Simulation summary

ordered Sr0.25Ca0.75O (Pm-3m) was studied in HSE06 (remark: doubtful: it includes the strain energy of another functional's geometry), where its E_mix (ref. SrO and CaO, both Fm-3m) equals 41.32 meV atom⁻¹.